{"formula": "Mo(110) with one threefold-site O atom per two top-layer Mo atoms (2×1 periodicity)", "case": "C atom (bonded to H, 2 C and Mg; C-C 1.41 to 1.42 Å, C-Mg 2.48 Å; one of 5 alike) of intact adsorbed MgCp2, coverage 0.89 per nm²", "xc": "r²SCAN+rVV10", "remark": "partly dissociated, with a bond stretched by over 18%", "d_C-H [angstrom]": 1.08, "height above the topmost non-hydrogen atom of the adsorbate-free surface [angstrom]": 2.2}
{"formula": "Ir(111) with one fcc-bound O atom per four top-layer Ir atoms (2×2 periodicity)", "case": "C atom (bonded to 3 H and Si; one of 3 alike) of intact adsorbed SiMe3(OMe), coverage 0.98 per nm²", "xc": "r²SCAN+rVV10", "remark": "a bond of the surface opens", "d_C-H [angstrom]": 1.09, "d_C-Si [angstrom]": 1.87, "height above the topmost non-hydrogen atom of the adsorbate-free surface [angstrom]": 4.0}
{"formula": "amorphous Al2O3 with 7.2 OH per nm²", "case": "C atom (bonded to H and 2 C; one of 3 alike) of intact adsorbed pyridine, coverage 0.90 per nm²", "xc": "r²SCAN+rVV10", "remark": "one small patch, and a learned potential made the glass; the surface is metastable, as it has a lower form", "d_C-H [angstrom]": 1.08, "shortest C-C bond distance [angstrom]": 1.38, "C-C bond length (max) [angstrom]": 1.39, "height above the topmost non-hydrogen atom of the adsorbate-free surface [angstrom]": 1.8}
{"formula": "F/a-SiO2 at 4.1 F atoms nm⁻²", "case": "C atom (bonded to H and 2 N) of intact adsorbed imidazole, coverage 0.69 per nm²", "xc": "r²SCAN+rVV10", "remark": "one small patch, and a learned potential made the glass; the surface is metastable, as it has a lower form", "d_C-H [angstrom]": 1.07, "d_C-N [angstrom]": 1.33, "height above the topmost non-hydrogen atom of the adsorbate-free surface [angstrom]": -2.1}
{"formula": "(2×2)-O/Ru(0001) (0.25 ML, hcp hollow)", "case": "C atom (in C9H15Pt; bonded to 3 H and Pt; one of 3 alike) of the adsorbed product of the step Pt(MeCp)Me3 → C9H15Pt* + H* (Pt(MeCp)Me3 dissociates at a C-H bond of the ring's methyl), coverage 0.99 per nm²", "xc": "r²SCAN+rVV10", "remark": "the product may have lower forms", "d_C-H [angstrom]": 1.09, "d_C-Pt [angstrom]": 2.05, "height above the topmost non-hydrogen atom of the adsorbate-free surface [angstrom]": 4.5}
{"formula": "bare Co(0001)", "case": "C atom (in C2H5S; bonded to 2 H, C and S) of reacted EtSH (split into C2H5S (on Co) and H (on Co)), coverage 1.19 per nm²", "xc": "r²SCAN+rVV10", "remark": "other products may be lower", "d_C-H [angstrom]": 1.09, "interatomic distance between bonded C atoms [angstrom]": 1.51, "d_C-S [angstrom]": 1.85, "height above the topmost non-hydrogen atom of the adsorbate-free surface [angstrom]": 3.4}
{"formula": "beta-Si3N4 (0001) (clean surface)", "case": "C atom (bonded to 3 H and N; 2.0 Å above the adsorbate-free surface's top heavy atom) of intact adsorbed SiMe3(NMe2), coverage 0.67 per nm²", "xc": "r²SCAN+rVV10", "remark": "the surface is metastable, as it has a lower form; at best metastable, as a reacted form is lower", "d_C-H [angstrom]": 1.09, "d_C-N [angstrom]": 1.51}
{"formula": "gaseous isobutene", "case": "C atom (bonded to 2 H and C), isolated molecule", "xc": "r²SCAN+rVV10", "d_C-H [angstrom]": 1.08, "interatomic distance between bonded C atoms [angstrom]": 1.33}
{"formula": "clean m-HfO2(-111)", "case": "C atom (in C6H16NSi; bonded to H, N and 2 C; one of 2 alike) of reacted SiH3(NiPr2) (split into C6H16NSi (on O) and H (on Hf)), coverage 0.76 per nm²", "xc": "r²SCAN+rVV10", "remark": "other products may be lower", "d_C-H [angstrom]": 1.09, "d_C-N [angstrom]": 1.48, "interatomic distance between bonded C atoms [angstrom]": 1.53, "height above the topmost non-hydrogen atom of the adsorbate-free surface [angstrom]": 2.3}
{"formula": "clean Si-Co-Si trilayer-terminated CoSi2(111)", "case": "C atom (bonded to H and 2 C, and to Si of the surface) of intact adsorbed acetylacetone (enol), coverage 0.91 per nm²", "xc": "r²SCAN+rVV10", "d_C-H [angstrom]": 1.09, "shortest C-C bond distance [angstrom]": 1.41, "C-C bond length (max) [angstrom]": 1.51, "C(adsorbate)-Si(surface) bond distance [angstrom]": 2.11, "height above the topmost non-hydrogen atom of the adsorbate-free surface [angstrom]": 1.9}
{"formula": "AlN(0001) with its top Al layer fully capped by NH2 and NH3 in a 3:1 ratio", "case": "C atom (in CHO2, which has no bond to the surface; bonded to H and 2 O) of reacted HCOOH (split into CHO2 (with no bond to the surface) and H (on N)), coverage 1.00 per nm²", "xc": "r²SCAN+rVV10", "remark": "the slab has an unscreened polarization field; other products may be lower", "d_C-H [angstrom]": 1.11, "minimum C–O bond length [angstrom]": 1.24, "d_max(C–O) [angstrom]": 1.27, "height above the topmost non-hydrogen atom of the adsorbate-free surface [angstrom]": 2.8}
{"formula": "bare TiN(100)", "case": "C atom (bonded to 3 H and Al) of intact adsorbed AlMe3, coverage 0.86 per nm²", "xc": "r²SCAN+rVV10", "d_C-H [angstrom]": 1.10, "d_C-Al [angstrom]": 1.98, "height above the topmost non-hydrogen atom of the adsorbate-free surface [angstrom]": 2.9}
{"formula": "p(2×2) asymmetric-dimer reconstruction of clean Ge(100)", "case": "C atom (bonded to 3 H and C) of intact adsorbed acetic acid, coverage 0.78 per nm²", "xc": "r²SCAN+rVV10", "d_C-H [angstrom]": 1.09, "interatomic distance between bonded C atoms [angstrom]": 1.49, "height above the topmost non-hydrogen atom of the adsorbate-free surface [angstrom]": 3.4}
{"formula": "Si(110) with a full monolayer of H, one bound to each top Si atom", "case": "C atom (in C5H9O2; bonded to 3 H and C; one of 2 alike) of reacted acetylacetone (enol) (turned into C5H9O2 (with H from the slab, on Si)), coverage 0.80 per nm²", "xc": "r²SCAN+rVV10", "remark": "other products may be lower", "d_C-H [angstrom]": 1.09, "interatomic distance between bonded C atoms [angstrom]": 1.52, "height above the topmost non-hydrogen atom of the adsorbate-free surface [angstrom]": 3.4}
{"formula": "Si0.5Ge0.5(100)-(2×1), with one H on each dimer atom", "case": "C atom (bonded to H, C and N; one of 2 alike) of intact adsorbed 1,3-dimethylimidazol-2-ylidene, coverage 0.82 per nm²", "xc": "r²SCAN+rVV10", "remark": "one random arrangement of the alloy; at best metastable, as a reacted form is lower; a bond of the surface opens", "d_C-H [angstrom]": 1.08, "interatomic distance between bonded C atoms [angstrom]": 1.36, "d_C-N [angstrom]": 1.37, "height above the topmost non-hydrogen atom of the adsorbate-free surface [angstrom]": 4.0}
{"formula": "gaseous trichloro(methyl)silane (SiMeCl3)", "case": "C atom (bonded to 3 H and Si), isolated molecule", "xc": "r²SCAN+rVV10", "d_C-H [angstrom]": 1.09, "d_C-Si [angstrom]": 1.84}